Computed values

PBEsol with a finer k-mesh on r²SCAN+rVV10 geometries gives tetragonal (P4mm) PbTiO3(001) sandwiched between short-circuited Pd(001) electrodes (16 cation planes thick, ending in TiO2 below and PbO above, fcc Pd strained to fit the film, abrupt single-domain model, polarized away from the top interface) (remark: the same calculation in HSE06 missed its lab check; carriers spilled into the film in r2SCAN+rVV10, so barriers and fields reflect a pinned band edge, not the interface) an electron Schottky barrier height with polarization pointing away from the interface of 1.21 eV, an electron Schottky barrier height with polarization pointing toward the interface of -0.11 eV, a p-type SBH (polarization away from the interface) of 0.38 eV and a φ_Bp at the interface where P points from the film into the electrode of 1.70 eV.
PBEsol on r²SCAN+rVV10 geometries predicts that a shorted capacitor of wurtzite Al0.75Sc0.25N (0001) between Mo(110) electrodes (8 cation planes thick, ordered alloy with zigzag chains of the rarer cation, bcc Mo strained to fit the film, abrupt single-domain model) (remark: the same calculation in HSE06 missed its lab check; the electrode is strained by up to 6.3%) has an electron Schottky barrier height with polarization pointing away from the interface of 1.18 eV, an electron Schottky barrier height with polarization pointing toward the interface of 1.92 eV, a p-type SBH (polarization away from the interface) of 2.48 eV and a φ_Bp at the interface where P points from the film into the electrode of 1.74 eV.
PBEsol with a finer k-mesh on r²SCAN+rVV10 geometries predicts that the Ru/o-Hf0.5Zr0.5O2/Ru stack in short circuit ((111)-oriented Pca2_1 film, (0001)-oriented metal) (single-domain ordered-alloy slab with 6 cation planes, hexagonal close-packed ruthenium strained to match it, abrupt contacts, P = 0 for cubic fluorite, nitrogen excess of 1/2 per outermost cation at the top contact, P directed away from it) (remark: the same calculation in HSE06 missed its lab check) has an electron Schottky barrier height with polarization pointing away from the interface of 1.83 eV, an electron Schottky barrier height with polarization pointing toward the interface of 1.75 eV, a p-type SBH (polarization away from the interface) of 2.18 eV and a φ_Bp at the interface where P points from the film into the electrode of 2.26 eV.
r²SCAN+rVV10 gives a shorted capacitor of tetragonal (P4mm) PbTiO3 (001) between Co-ended CoAl(001) electrodes (17 cation planes thick, ending in TiO2, CsCl-type CoAl strained to fit the film, abrupt single-domain model) (remark: the same calculation in HSE06 missed its lab check; carriers spilled into the film in r2SCAN+rVV10, so barriers and fields reflect a pinned band edge, not the interface) an electron Schottky barrier height with polarization pointing away from the interface of 0.91 eV, an electron Schottky barrier height with polarization pointing toward the interface of -0.31 eV, a p-type SBH (polarization away from the interface) of 1.08 eV and a φ_Bp at the interface where P points from the film into the electrode of 2.31 eV.
HSE06 band edges on the r²SCAN+rVV10 line-up predicts that a shorted capacitor of tetragonal (P4mm) BaTiO3 (001) between SrO-ended SrRuO3(001) electrodes (17 cation planes thick, ending in TiO2, cubic perovskite SrRuO3 strained to fit the film, abrupt single-domain model, with Zr in place of all the outermost cations at its top interface, polarized away from the top interface) (remark: this method missed its lab check; a band edge is near the Fermi level in r2SCAN+rVV10, so carriers may spill into the film) has an electron Schottky barrier height with polarization pointing away from the interface of 1.28 eV, an electron Schottky barrier height with polarization pointing toward the interface of 0.67 eV, a p-type SBH (polarization away from the interface) of 2.04 eV and a φ_Bp at the interface where P points from the film into the electrode of 2.65 eV.
PBEsol on r²SCAN+rVV10 geometries predicts that a ferroelectric o-phase (Pca21) Hf0.5Zr0.5O2 (001) layer between two grounded N-terminated NbN (111) contacts (NaCl-type NbN strained onto a cation-ordered film of 8 cation planes, sharp-interface monodomain model, polarization relative to the cubic CaF₂-type structure) (remark: the same calculation in HSE06 missed its lab check; an electrode reconstructed) has an electron Schottky barrier height with polarization pointing away from the interface of 1.82 eV, an electron Schottky barrier height with polarization pointing toward the interface of 3.10 eV, a p-type SBH (polarization away from the interface) of 2.30 eV and a φ_Bp at the interface where P points from the film into the electrode of 1.02 eV.
HSE06 band edges on the r²SCAN+rVV10 line-up gives a short-circuited LaNiO3/KNbO3/LaNiO3 (001) capacitor with a tetragonal P4mm film and LaO-terminated electrodes (abrupt interfaces, cubic-phase perovskite LaNiO3 strained to match a single-domain, NbO2-terminated film of 17 cation planes) (remark: this method missed its lab check; sensitive to the k-mesh; carriers spilled into the film in r2SCAN+rVV10, so barriers and fields reflect a pinned band edge, not the interface; rough, as the potential in the film isn't linear) an electron Schottky barrier height with polarization pointing away from the interface of -0.12 eV, an electron Schottky barrier height with polarization pointing toward the interface of -0.14 eV, a p-type SBH (polarization away from the interface) of 3.01 eV and a φ_Bp at the interface where P points from the film into the electrode of 3.03 eV.
PBEsol with a finer k-mesh on r²SCAN+rVV10 geometries predicts that a short-circuited SrRuO3/PbTiO3/SrRuO3 (001) capacitor with a tetragonal P4mm film and SrO-terminated electrodes (17 cation-containing layers, TiO2 facing the electrodes, film at -1% equibiaxial strain, cubic SrRuO3 perovskite strained into registry with it, atomically abrupt, monodomain) (remark: the same calculation in HSE06 missed its lab check; sensitive to spin; carriers spilled into the film in r2SCAN+rVV10, so barriers and fields reflect a pinned band edge, not the interface) has an electron Schottky barrier height with polarization pointing away from the interface of 1.21 eV, an electron Schottky barrier height with polarization pointing toward the interface of -0.18 eV, a p-type SBH (polarization away from the interface) of 0.36 eV and a φ_Bp at the interface where P points from the film into the electrode of 1.75 eV.
LDA on r²SCAN+rVV10 geometries gives the Mo/o-Hf0.5Zr0.5O2/Mo stack in short circuit ((001)-oriented Pca2_1 film, (110)-oriented metal) (8 cation planes thick, ordered alloy, bcc Mo strained to fit the film, abrupt single-domain model, polarization counted from cubic fluorite, with 1/2 O removed and 1/2 F added for each outermost cation at its top interface, polarized toward the top interface) (remark: the same calculation in HSE06 missed its lab check) an electron Schottky barrier height with polarization pointing away from the interface of 1.36 eV, an electron Schottky barrier height with polarization pointing toward the interface of 1.21 eV, a p-type SBH (polarization away from the interface) of 2.63 eV and a φ_Bp at the interface where P points from the film into the electrode of 2.78 eV.
RPBE on r²SCAN+rVV10 geometries predicts that a ferroelectric o-phase (Pca21) HfO2 (001) layer between two grounded N-terminated TaN (111) contacts (single-domain slab with 8 cation planes, rock-salt-structured TaN strained to match it, abrupt contacts, P = 0 for cubic fluorite) (remark: the same calculation in HSE06 missed its lab check; an electrode reconstructed) has an electron Schottky barrier height with polarization pointing away from the interface of 1.58 eV, an electron Schottky barrier height with polarization pointing toward the interface of 3.04 eV, a p-type SBH (polarization away from the interface) of 3.09 eV and a φ_Bp at the interface where P points from the film into the electrode of 1.63 eV.
PBEsol on r²SCAN+rVV10 geometries predicts that a short-circuited SrMoO3/PbZr0.5Ti0.5O3/SrMoO3 (001) capacitor with a tetragonal P4mm film and MoO2-terminated electrodes (17 cation planes thick, ending in PbO, ordered alloy, cubic perovskite SrMoO3 strained to fit the film, abrupt single-domain model) (remark: the same calculation in HSE06 missed its lab check; sensitive to spin; carriers spilled into the film in r2SCAN+rVV10, so barriers and fields reflect a pinned band edge, not the interface) has an electron Schottky barrier height with polarization pointing away from the interface of 0.63 eV, an electron Schottky barrier height with polarization pointing toward the interface of -0.39 eV, a p-type SBH (polarization away from the interface) of 1.77 eV and a φ_Bp at the interface where P points from the film into the electrode of 2.80 eV.
RPBE on r²SCAN+rVV10 geometries predicts that a tetragonal P42/nmc ZrO2 (100) film sandwiched between W(110) electrodes under short-circuit conditions (8 cation planes thick, clamped to the polar phase's lattice, pseudocubic indices, fourfold axis in the plane along the polar phase's long axis, bcc W strained to fit the film, abrupt single-domain model) (remark: the same calculation in HSE06 missed its lab check) has an average electron Schottky barrier of the top and bottom interfaces of 0.74 eV and a p-type SBH (average of both contacts) of 3.40 eV.
PBEsol with a finer k-mesh on r²SCAN+rVV10 geometries predicts that a (001)-oriented polar orthorhombic Hf0.5Zr0.5O2 film (space group Pca2_1) between two short-circuited RuAl(110) electrodes (monodomain ordered-alloy ferroelectric 6 cation layers thick, CsCl-type RuAl constrained to its in-plane lattice, abrupt interfaces, polarization with respect to Fm-3m fluorite) (remark: the same calculation in HSE06 missed its lab check; the film is so thin that its interfaces distort its middle) has an electron Schottky barrier height with polarization pointing away from the interface of 1.38 eV, an electron Schottky barrier height with polarization pointing toward the interface of 1.29 eV, a p-type SBH (polarization away from the interface) of 2.66 eV and a φ_Bp at the interface where P points from the film into the electrode of 2.75 eV.
RPBE on r²SCAN+rVV10 geometries predicts that a shorted capacitor of wurtzite AlN (0001) between Si-ended CoSi2(111) electrodes (8 cation planes thick, fluorite-type CoSi2 strained to fit the film, abrupt single-domain model) (remark: the same calculation in HSE06 missed its lab check; an electrode reconstructed) has an electron Schottky barrier height with polarization pointing away from the interface of 1.62 eV, an electron Schottky barrier height with polarization pointing toward the interface of 2.07 eV, a p-type SBH (polarization away from the interface) of 2.73 eV and a φ_Bp at the interface where P points from the film into the electrode of 2.28 eV.
TASK on r²SCAN+rVV10 geometries gives a shorted capacitor of wurtzite Al0.67Sc0.33N (0001) between W-ended WN(0001) electrodes (8 cation planes thick, ordered alloy with zigzag chains of the rarer cation, NiAs-type WN strained to fit the film, abrupt single-domain model) (remark: the same calculation in HSE06 missed its lab check) an electron Schottky barrier height with polarization pointing away from the interface of 0.89 eV, an electron Schottky barrier height with polarization pointing toward the interface of 1.92 eV, a p-type SBH (polarization away from the interface) of 3.11 eV and a φ_Bp at the interface where P points from the film into the electrode of 2.08 eV.
LDA on r²SCAN+rVV10 geometries predicts that a shorted capacitor of polar (Pca21) Hf0.5Zr0.5O2 (001) between W(110) electrodes (8 cation planes thick, ordered alloy, bcc W strained to fit the film, abrupt single-domain model, polarization counted from cubic fluorite, with 1/2 F added for each outermost cation at its top interface, polarized away from the top interface) (remark: the same calculation in HSE06 missed its lab check) has an electron Schottky barrier height with polarization pointing away from the interface of 1.16 eV, an electron Schottky barrier height with polarization pointing toward the interface of 1.56 eV, a p-type SBH (polarization away from the interface) of 2.83 eV and a φ_Bp at the interface where P points from the film into the electrode of 2.44 eV.
TASK on r²SCAN+rVV10 geometries predicts that a shorted MIM capacitor with a wurtzite AlN(0001) dielectric and Al(001) electrodes (8 cation layers thick, fcc Al strained to match the film, abrupt interfaces, single domain) (remark: the same calculation in HSE06 missed its lab check; an electrode reconstructed) has an electron Schottky barrier height with polarization pointing away from the interface of 3.04 eV, an electron Schottky barrier height with polarization pointing toward the interface of 3.14 eV, a p-type SBH (polarization away from the interface) of 2.97 eV and a φ_Bp at the interface where P points from the film into the electrode of 2.87 eV.
PBEsol with a finer k-mesh on r²SCAN+rVV10 geometries predicts that (0001)-oriented wurtzite ZnO between short-circuited niobium-terminated NbN(111) electrodes (single-domain film of 8 cation layers, rocksalt NbN strained to the film lattice) (remark: the same calculation in HSE06 missed its lab check; an interface reacted; carriers spilled into the film in r2SCAN+rVV10, so barriers and fields reflect a pinned band edge, not the interface) has an electron Schottky barrier height with polarization pointing away from the interface of -1.02 eV, an electron Schottky barrier height with polarization pointing toward the interface of -0.25 eV, a p-type SBH (polarization away from the interface) of 1.73 eV and a φ_Bp at the interface where P points from the film into the electrode of 0.96 eV.
RPBE on r²SCAN+rVV10 geometries gives a (001)-oriented ferroelectric BaTiO3 film (P4mm) sandwiched between short-circuited nickel-terminated NiAl(001) electrodes (16 cation planes thick, ending in TiO2 below and BaO above, CsCl-type NiAl strained to fit the film, abrupt single-domain model, polarized toward the top interface, reached by spontaneous reversal from the opposite polarity) (remark: the same calculation in HSE06 missed its lab check; a band edge is near the Fermi level in r2SCAN+rVV10, so carriers may spill into the film) an electron Schottky barrier height with polarization pointing away from the interface of 0.23 eV, an electron Schottky barrier height with polarization pointing toward the interface of 0.17 eV, a p-type SBH (polarization away from the interface) of 1.68 eV and a φ_Bp at the interface where P points from the film into the electrode of 1.73 eV.
TASK on r²SCAN+rVV10 geometries predicts that ferroelectric orthorhombic (Pca2_1) ZrO2(111) sandwiched between short-circuited Al(111) electrodes (6 cation layers thick, fcc Al strained to match the film, abrupt interfaces, single domain, polarization referenced to cubic fluorite) (remark: the same calculation in HSE06 missed its lab check) has an electron Schottky barrier height with polarization pointing away from the interface of 1.12 eV, an electron Schottky barrier height with polarization pointing toward the interface of 1.27 eV, a p-type SBH (polarization away from the interface) of 4.00 eV and a φ_Bp at the interface where P points from the film into the electrode of 3.84 eV.
r²SCAN+rVV10 predicts that a shorted capacitor of polar (Pca21) Hf0.5Zr0.5O2 (001) between Ti-ended TiN(111) electrodes (8 cation planes thick, ordered alloy, rock-salt TiN strained to fit the film, abrupt single-domain model, polarization counted from cubic fluorite, with 1 O added for each outermost cation at its top interface, polarized away from the top interface) (remark: the same calculation in HSE06 missed its lab check; the film became distorted at an interface) has an electron Schottky barrier height with polarization pointing away from the interface of 1.46 eV, an electron Schottky barrier height with polarization pointing toward the interface of 0.46 eV, a p-type SBH (polarization away from the interface) of 3.10 eV and a φ_Bp at the interface where P points from the film into the electrode of 4.10 eV.
r²SCAN+rVV10 predicts that (0001)-oriented wurtzite ZnO between short-circuited tantalum-terminated TaN(111) electrodes (single-domain film of 8 cation layers, rocksalt TaN strained to the film lattice) (remark: the same calculation in HSE06 missed its lab check; an interface reacted; sensitive to the k-mesh; carriers spilled into the film in r2SCAN+rVV10, so barriers and fields reflect a pinned band edge, not the interface) has an electron Schottky barrier height with polarization pointing away from the interface of -0.15 eV, an electron Schottky barrier height with polarization pointing toward the interface of -0.14 eV, a p-type SBH (polarization away from the interface) of 1.34 eV and a φ_Bp at the interface where P points from the film into the electrode of 1.33 eV.
RPBE on r²SCAN+rVV10 geometries gives a slab of hexagonal wurtzite AlN(0001) in contact on both sides with the (0001) surface of short-circuited cobalt electrodes (8 cation planes thick, hcp Co strained to fit the film, abrupt single-domain model) (remark: the same calculation in HSE06 missed its lab check; an electrode reconstructed) an electron Schottky barrier height with polarization pointing away from the interface of 2.49 eV, an electron Schottky barrier height with polarization pointing toward the interface of 2.61 eV, a p-type SBH (polarization away from the interface) of 1.85 eV and a φ_Bp at the interface where P points from the film into the electrode of 1.73 eV.
r²SCAN+rVV10 predicts that the Ir/o-ZrO2/Ir stack in short circuit ((001)-oriented Pca2_1 film, (111)-oriented metal) (8 cation layers thick, fcc Ir strained to match the film, abrupt interfaces, single domain, polarization referenced to cubic fluorite) (remark: the same calculation in HSE06 missed its lab check; the electrode is strained by up to 6.2%) has an electron Schottky barrier height with polarization pointing away from the interface of 2.61 eV, an electron Schottky barrier height with polarization pointing toward the interface of 2.30 eV, a p-type SBH (polarization away from the interface) of 1.81 eV and a φ_Bp at the interface where P points from the film into the electrode of 2.12 eV.